Calculated properties

When brittle cleavage along a (111) sheet of Ge solutes occupying Ag lattice sites in Ag [Fm-3m] (3.42 Ge per nm² or 1 per 4 primitive cells of the plane, neutral cell, cut between atomic planes 2.37 Å apart) is calculated with PBEsol on rescaled r2SCAN geometries (remark: not checked against measurements), the change in work of separation per Ge solute atom vs. the undoped crystal, without surface relaxation is -0.34 eV, the ideal cleavage strength (rigid separation, estimated at the opening where the r2SCAN stress peaks) is 13.1 GPa and the relative change in peak traction compared with the pure crystal, estimated at the r2SCAN peak opening is -8.4 %.
When cleavage through a sheet of Ge on Rh sites in the (111) plane of Rh [Fm-3m] (4.0 Ge per nm² or 1 per 4 primitive cells of the plane, neutral cell, cut between atomic planes 2.19 Å apart) is calculated with RPBE on rescaled r2SCAN geometries (remark: not checked against measurements), the change in work of separation per Ge solute atom vs. the undoped crystal, without surface relaxation is -0.72 eV, the ideal cleavage strength (rigid separation, estimated at the opening where the r2SCAN stress peaks) is 26.5 GPa and the relative change in peak traction compared with the pure crystal, estimated at the r2SCAN peak opening is -11.0 %.
When brittle cleavage along a (0001) sheet of Ge solutes occupying Co lattice sites in Co [P6₃/mmc] (4.78 Ge per nm² or 1 per 4 primitive cells of the plane, neutral cell, cut between atomic planes 1.98 Å apart) is calculated with PBEsol (remark: not checked against measurements), the change in work of separation per Ge solute atom vs. the undoped crystal, without surface relaxation is -1.02 eV, the critical cleavage stress σc for rigid separation is 31.9 GPa and the relative change in maximum cleavage stress compared with the pristine crystal is -12.2 %.